Computed values

Compound; Symmetry; System; Method; Remark; Result
diamond cubic silicon; Fd-3m; substitutional Se (SeSi), charge state +1, 1 unpaired electron; DFT (PBEsol); from a small supercell, whose images affect the defect strongly; "on-site force constant of Se (softest direction) 6.7 eV/Å²; on-site force constant of Se (intermediate direction) 6.7 eV/Å²; on-site force constant of Se (stiffest direction) 7.3 eV/Å²"
cubic indium phosphide; F-43m; Se substituting for P (SeP), in the q = +1 charge state; DFT (r2SCAN); -; on-site force constant of Se (in any direction) 6.8 eV/Å²
diamond-cubic germanium; -; substitutional Se (SeGe), charge state +1, 1 unpaired electron; DFT (r2SCAN); sensitive to a small gap between the defect's levels; "on-site force constant of Se (softest direction) 5.1 eV/Å²; on-site force constant of Se (intermediate direction) 5.1 eV/Å²; on-site force constant of Se (stiffest direction) 6.2 eV/Å²"
cubic boron arsenide; F-43m; Se substituting for As (SeAs), in the q = +1 charge state; hybrid DFT (HSE06); -; on-site force constant of Se (in any direction) 17.2 eV/Å²
zinc-blende Ge0.5Si0.5; F-43m; Se substituting for Ge (SeGe), ordered structure, charge state +1, 1 unpaired electron; hybrid DFT (HSE06); from a small supercell, whose images affect the defect strongly; "on-site force constant of Se (softest direction) 5.9 eV/Å²; on-site force constant of Se (intermediate direction) 5.9 eV/Å²; on-site force constant of Se (stiffest direction) 7.4 eV/Å²"
zinc-blende gallium arsenide; -; Se substituting for As (SeAs), in the q = +1 charge state; DFT (PBEsol); -; on-site force constant of Se (in any direction) 7.2 eV/Å²
beta-Si3N4; P63/m; Se on N's site, 2c (on the threefold axis) N site, charge +1; DFT (PBEsol); its small supercell probably lowers the symmetry; "on-site force constant of Se (softest direction) 5.7 eV/Å²; on-site force constant of Se (intermediate direction) 28.5 eV/Å²; on-site force constant of Se (stiffest direction) 28.5 eV/Å²"
wurtzite zinc oxide; P63mc; Se substituting for O (SeO), neutral charge state; hybrid DFT (HSE06); -; "on-site force constant of Se (softest direction) 13.2 eV/Å²; on-site force constant of Se (intermediate direction) 13.5 eV/Å²; on-site force constant of Se (stiffest direction) 13.5 eV/Å²"